r²SCAN+rVV10 predicts that MoCl5 adsorbed on a full inhibitor layer of benzotriazole (bound by benzotriazole + OH* → C6H4N3* + H2O; 2.1 per nm²) on amorphous SiO2 with 4.1 OH per nm² (1.45 nm² cell) (remark: not checked against measurements; one patch of a glass that a learned potential made; the slab has a lower form) has a molecular adsorption energy, E(surface + molecule) − E(surface) − E(molecule) of -0.97 eV.

rev-vdW-DF2//r²SCAN+rVV10 predicts that tetrakis(dimethylamido)hafnium adsorbed on a full inhibitor layer of 1,3-dimethylimidazol-2-ylidene (bound by IMe → C5H7N2* + ½ H2; 3.8 per nm²), less one molecule per cell, on clean ruthenium (0001) surface (1.57 nm² surface unit cell) (remark: not checked against measurements) has a molecular adsorption energy, E(surface + molecule) − E(surface) − E(molecule) of -0.85 eV.

rev-vdW-DF2//r²SCAN+rVV10 predicts that tricarbonyl(trimethylenemethane)ruthenium adsorbed on a full inhibitor layer of dichlorodimethylsilane (bound by SiMe2Cl2 + H* → SiC2H6Cl* + HCl; 2.6 per nm²) on a-Si3N4 with an areal density of 4.3 per nm² for NH2 and 4.3 per nm² for NH (1.16 nm² surface unit cell) (remark: not checked against measurements; one patch of a glass that a learned potential made; the slab has a lower form) has a molecular adsorption energy, E(surface + molecule) − E(surface) − E(molecule) of -0.49 eV.

RPBE//r²SCAN+rVV10 predicts that 1-hexyne adsorbed on bare TiN(100) (1.16 nm² cell) (remark: not checked against measurements) has a molecular adsorption energy, E(surface + molecule) − E(surface) − E(molecule) of 0.28 eV.

optB88-vdW//r²SCAN+rVV10 gives (3-aminopropyl)triethoxysilane adsorbed on clean tungsten (110) surface (1.13 nm² surface unit cell) (remark: not checked against measurements) a molecular adsorption energy, E(surface + molecule) − E(surface) − E(molecule) of -2.54 eV.

optB88-vdW//r²SCAN+rVV10 gives Si2H6 adsorbed on a-Al2O3 with a surface OH coverage of 7.2 per nm² (1.11 nm² surface unit cell) (remark: not checked against measurements; includes a surface proton's move; one patch of a glass that a learned potential made; the slab has a lower form) a molecular adsorption energy, E(surface + molecule) − E(surface) − E(molecule) of -0.73 eV.

r²SCAN+rVV10 predicts that bis(ethylbenzene)molybdenum adsorbed on a full inhibitor layer of acetic acid (bound by AcOH → C2H3O* + O* + ½ H2; 3.9 per nm²), less one molecule per cell, on bare Mo(110) (1.54 nm² cell) (remark: not checked against measurements; the adsorbed precursor is ionized, so this holds only at about one per cell) has a molecular adsorption energy, E(surface + molecule) − E(surface) − E(molecule) of -1.68 eV.

r²SCAN+rVV10 predicts that HfCl4 adsorbed on a full inhibitor layer of trimethoxy(propyl)silane (bound by Si(nPr)(OMe)3 + H* → SiC5H13O2* + CH4O; 2.5 per nm²), less one molecule per cell, on a-HfO2 with a surface OH coverage of 6.7 per nm² (1.19 nm² surface unit cell) (remark: not checked against measurements; includes a rearrangement of the surface; one patch of a glass that a learned potential made) has a molecular adsorption energy, E(surface + molecule) − E(surface) − E(molecule) of -1.71 eV.